Calculated properties

formula, space group, system, method, remark, result
amorphous InGaZnO4 (cooled at 3 K/ps), -, "Ga atom (bonded to 5 O; 2.55 Å from the defect) at an O vacancy holding one H (charge +1; as H on metal; the missing O was bonded to 1 In, 1 Ga and 1 Zn; nearest metals Zn at 1.8 Å, In at 2.0 Å, Ga at 2.5 Å, Ga at 3.3 Å and In at 3.7 Å)", r2SCAN meta-GGA, such values missed their lab check; a learned potential made the glass, quadrupole coupling C_Q of ⁷¹Ga 21.5 MHz; field-gradient asymmetry η 0.75
pristine Ir(111), -, "surface Ir atom (bonded to 9 Ir, and to W of the adsorbate; 0.1 Å above the adsorbate-free surface's top heavy atom) beside the adsorbed product of the step WCl5 → WCl4* + Cl*, adsorbed at a surface density of 0.98 × 10¹⁴ per cm²", PBEsol ΔSCF on r²SCAN+rVV10 geometries, "its lab check passed, but had no case like this; the product may have lower forms", "core-level Ir 4f7/2 binding energy (from the Fermi level, calibrated to one measured line) 60.80 eV; core-level Ir 4f7/2 binding-energy shift (relative to the substrate's own line) 0.00 eV"
"tetragonal SrTiO3(001) surface with TiO2 termination, bare to begin with, plus 7.4 adsorbed HF per nm²", -, "removal of one surface atom as TiF4(g), A = 1.21 nm² per surface cell", r²SCAN+rVV10, "not checked against measurements; a rebuilt layer, which a real surface needn't reach; an upper bound", "removal energy (at the easiest site found, with any ligands taken from the surface) 6.01 eV"
hafnon (HfSiO4), -, "substitutional B impurity at the Si site complexed with a substitutional La impurity at the Hf site, charge 0, atom: O with 1 Si at 1.61 Å, 1 Hf at 2.16 Å and 1 La at 2.30 Å, 2.3 Å from the defect", r²SCAN ΔSCF, such values missed their lab check, core-level O 1s binding-energy shift (relative to the perfect crystal) -0.42 eV; initial-state part of the O 1s shift (relative to the perfect crystal) -0.47 eV; final-state (screening) part of the O 1s shift (relative to the perfect crystal) 0.05 eV
interstitial O atom in the vicinity of the a-ZrO2/a-Al2O3 interface, -, "on the amorphous ZrO2 side of interface 1 at 5.3 Å, 1 O + 2 Zr neighbours in the +2 state and 3 Zr in the -2 state", HISS, one site in one model; the defect moves or rebonds away from this site; the same calculation in HSE06 missed its lab check, transition level above valence band of amorphous ZrO2 (+2/+1) 1.11 eV
gaseous MoMeCl4, -, name: tetrachloro(methyl)molybdenum, G0W0@ωB97X-D3(BJ)//ωB97X-D3(BJ), not checked against measurements, "binding energy of occupied level 1 (counted from the highest, with levels of like energy grouped) 9.1 eV; binding energy of occupied level 2 (counted from the highest, with levels of like energy grouped) 10.8 eV; binding energy of occupied level 3 (counted from the highest, with levels of like energy grouped) 10.9 eV; binding energy of occupied level 4 (counted from the highest, with levels of like energy grouped) 11.1 eV; binding energy of occupied level 5 (counted from the highest, with levels of like energy grouped) 11.5 eV; binding energy of occupied level 6 (counted from the highest, with levels of like energy grouped) 12.1 eV"
Al3Sc, Pm-3m, "Re migration by the vacancy mechanism, on Al's site, paired with a vacancy of Al", r2SCAN meta-GGA, not checked against measurements, solute-vacancy binding energy (positive if they attract) 0.13 eV
Ge dangling bond backed by two O and one Ge near the GeO2/Ge(001) interface (model 2), -, "1.1 Å into the amorphous GeO2 from interface 1, total charge 0, reaction: Ge• + HCl → Ge-Cl + H", r2SCAN meta-GGA, "one path at one site in one model; the released atom ends up bonded, not free; may include a change elsewhere in the stack; the start is hardly a minimum; only H's modes are counted, with one too many at the saddle; not checked against measurements", zero-point correction to the forward barrier (with hydrogen) -0.031 eV; zero-point correction to the forward barrier (with deuterium) -0.022 eV; zero-point correction to the reverse barrier (with hydrogen) -0.103 eV; zero-point correction to the reverse barrier (with deuterium) -0.073 eV; zero-point correction to the reaction energy (with hydrogen) 0.072 eV; zero-point correction to the reaction energy (with deuterium) 0.051 eV